{"compound": "Mg2CdTe3", "space_group": "Imm2", "method": "r²SCAN+rVV10", "volume per atom [Å³ per atom]": 34}
{"compound": "La2SiP", "space_group": "Cmcm", "method": "LDA", "theoretical density [g/cc]": 5.43, "energy relative to competing phases [meV atom⁻¹]": 15, "N(EF) [per eV per atom]": 0.45}
{"compound": "Cs12K3Au4", "space_group": "Im-3m", "method": "r2SCAN", "theoretical density [g/cc]": 2.69, "energy relative to competing phases [meV atom⁻¹]": 35, "E_coh per atom [eV atom⁻¹]": 1.41, "N(EF) [per eV per atom]": 1.29}
{"compound": "Dy2SiO5", "space_group": "C2/c", "method": "PBE0", "electronic contribution to the dielectric constant": 3.17, "frequency of the lowest-lying optic mode at the zone centre [cm⁻¹]": 54, "highest Γ-point phonon frequency including LO–TO splitting [cm⁻¹]": 1053}
{"compound": "ordered ZrSe1.5S1.5", "space_group": "Pm", "method": "r²SCAN, of the electrons alone, at long wavelengths", "n_max − n_min": 0.741, "index of refraction": 2.812}
{"compound": "PrGaTe2", "space_group": "Cmcm", "method": "HSE06", "remark": "4f levels left out", "calculated band-gap energy [eV]": 0.0}
{"compound": "InGeCl3", "space_group": "R3c", "method": "r2SCAN", "E_f [eV atom⁻¹]": -0.9}
{"compound": "Zr2AlC MAX phase", "system": "compare: mixture", "method": "BEEF-vdW against the same mixture relaxed again", "formation energy from competing phases (BEEF-vdW) [meV atom⁻¹]": 33}
{"compound": "BiSc3S6", "space_group": "P21/m", "method": "HSE06", "frequency of the highest optical mode at Γ calculated with the HSE06 hybrid functional, neglecting LO–TO splitting [cm⁻¹]": 359, "band strength A of the most intense infrared absorption with the HSE06 hybrid functional [km/mol per formula unit]": 1217, "HSE06 total integrated infrared absorption intensity per unit volume [km/mol per Å³]": 41.23, "relative contribution of the most intense peak to the total infrared intensity at the HSE06 level [%]": 14, "position of the strongest IR peak (HSE06) [cm⁻¹]": 169}
{"compound": "LaNb3O9(31-1)", "space_group": "C2/m", "method": "r²SCAN+rVV10", "VBM depth below vacuum [eV]": 6.4}
{"compound": "Zr2N2Se", "space_group": "P63/mmc", "method": "r2SCAN", "E_f [eV atom⁻¹]": -1.9}
{"compound": "LiDyW2O8", "space_group": "P2/c", "method": "HSE06", "E_f [eV atom⁻¹]": -2.6}
{"compound": "GeAsSe(100)", "space_group": "C2/m", "method": "r²SCAN+rVV10", "VBM depth below vacuum [eV]": 5.0}
{"compound": "Cu2CdSiSeS3", "space_group": "Cm", "method": "an optimally tuned hybrid with spin-orbit coupling", "calculated band-gap energy [eV]": 2.4}
{"compound": "Fe13Ge2", "space_group": "P-1", "method": "r2SCAN", "second-largest principal plasma energy ħω_p as a fraction of the largest": 0.95, "solar-weighted absorptance of a planar surface [%]": 38, "light transmittance τv of a layer of thickness 200 nm under daylight illumination [%]": 0.00, "−Re(ε)/Im(ε) at a wavelength of 555 nm": 0.12, "reflectance at 555 nm [%]": 54, "polarised reflectance contrast ΔR at 555 nm [points]": 2}
{"compound": "La3SnTe2", "space_group": "C2/c", "method": "r2SCAN", "theoretical density [g/cc]": 6.25, "energy relative to competing phases [meV atom⁻¹]": -15, "E_coh per atom [eV atom⁻¹]": 4.87, "N(EF) [per eV per atom]": 0.37}
{"compound": "ordered CaTe0.5S0.5", "space_group": "R3m", "method": "DD-RSH-CAM with spin-orbit coupling", "calculated lowest direct band-to-band transition energy minus band gap in DD-RSH-CAM [eV]": 0.00}
{"compound": "ThHf2N4", "space_group": "Cmcm", "method": "HSE06", "phonon mean free path at 50% cumulative lattice thermal conductivity at 300 K (BTE, HSE06) [nm]": 19.7, "4-phonon scattering normalised by total scattering for heat-transporting modes at 300 K (phonon Boltzmann equation, HSE06 hybrid DFT) [%]": 11.0}
{"compound": "LiNbO3-type ZnTiO3", "method": "r²SCAN+U", "κph,a (300 K, r2SCAN+U BTE) [W/(m K)]": 5.25, "lattice thermal conductivity along the b axis at 300 K (BTE, r2SCAN+U) [W/(m K)]": 5.25, "c-axis lattice thermal conductivity at 300 K from the Boltzmann transport equation with r2SCAN+U [W/(m K)]": 5.91, "maximum directional κL at 300 K from the r2SCAN+U phonon Boltzmann transport equation [W/(m K)]": 5.91, "MFP above which phonons contribute half of κL at 300 K from the Boltzmann transport equation with r²SCAN+U [nm]": 34.1, "κl,avg (300 K, isotopically pure, BTE, r²SCAN+U) [W/(m K)]": 5.51}
{"compound": "Mg7Pd2Ga2(010)", "space_group": "C2/m", "method": "r2SCAN", "specific surface energy [J m-2]": 1.0}
{"compound": "HoAlO3", "space_group": "Pm-3m", "method": "HSE06", "remark": "4f levels left out", "calculated minimum direct band gap [eV]": 5.17, "bandgap calculated with spin–orbit coupling (SOC) [eV]": 4.45}
{"compound": "Zr5Sn4", "space_group": "P63/mcm", "method": "r²SCAN+rVV10", "volume per atom [Å³ per atom]": 22}
{"compound": "Hf4AlC2", "space_group": "P63/mmc", "method": "r²SCAN+rVV10", "volume per atom [Å³ per atom]": 16}
{"compound": "NaScTe2", "space_group": "R-3m", "system": "(10-17) surface", "method": "r2SCAN", "specific surface energy [J m-2]": 0.3}